The (010) face of hafnium tin oxide HfSnO<sub>4</sub> [Cmmm, orthorhombic] (slab thickness = 13.6 Å) was studied in HSE06@PBE, where its computed band gap equals 3.67 eV.
Within HSE06@PBE, a (100)-oriented Sn<sub>2</sub>GeSiO<sub>8</sub> surface [Cmm2, orthorhombic] (slab thickness = 9.6 Å) is found to have a computed band gap of 2.55 eV.
The (11-20) face of tantalum niobium nitride TaNbN<sub>2</sub> [P-6m2, hexagonal] (slab thickness = 4.4 Å) was studied in vdW-DF-cx, where its computed band gap equals 0.00 eV.
Within WC, rock-salt MgS [Fm-3m] is found to have a computed band gap of 2.71 eV.
Sr2TiSnO6 [I4/m] was studied in PBE, where its computed band gap equals 2.90 eV.
Ru2SnSeS2 [Pc] was studied in LDA, where its computed band gap equals 0.00 eV.
The (100) face of hafnium platinum germanide HfPtGe<sub>2</sub> [Pmn2<sub>1</sub>, orthorhombic] (slab thickness = 7.6 Å) was studied in BLYP, where its computed band gap equals 0.00 eV.
Within r2SCAN, a (010)-oriented Nb<sub>4</sub>As<sub>3</sub>P surface [Cm, monoclinic] (slab thickness = 6.8 Å) is found to have a computed band gap of 0.00 eV.
Within PBE, the (10-10) face of platinum antimonide PtSb<sub>2</sub> [P-3m1, trigonal] (slab thickness = 6.9 Å) is found to have a computed band gap of 0.00 eV. Measurements on bulk PtSb2 (pyrite, Pa-3) find a band gap of 0.1 eV (indirect, optical absorption).
The (100) face of zirconium nitride Zr<sub>2</sub>N [P4<sub>2</sub>/mnm, tetragonal] (slab thickness = 13.4 Å) was studied in PBE, where its computed band gap equals 0.00 eV.
a (100)-oriented Hg<sub>5</sub>Se<sub>4</sub>Te surface [I-4m2, tetragonal] (slab thickness = 8.8 Å) was studied in LAK, where its computed band gap equals 0.77 eV.
Within optB88-vdW, an isolated sheet of ScHO<sub>2</sub> [Cmc2<sub>1</sub>, orthorhombic] (1 ML) is found to have a computed band gap of 4.49 eV.
Within LDA, Cs<sub>2</sub>ClBr [P4/mmm, tetragonal] is found to have a computed band gap of 4.36 eV.
Within PW91, Ga<sub>2</sub>PAs [Pmc2<sub>1</sub>, orthorhombic] is found to have a computed band gap of 0.83 eV. Measurements on GaP0.5As0.5 (alloy, F-43m) find a band gap of 2.05 eV.
Within PBEsol, GaAl4As5 [Imm2] is found to have a computed band gap of 1.33 eV.
Within PBEsol, the (001) surface of CaI2 [Pnnm] (4.5 Å film) is found to have a computed band gap of 4.13 eV. Experimentally, bulk CaI2 (P-3m1) has a band gap of 6.0 eV.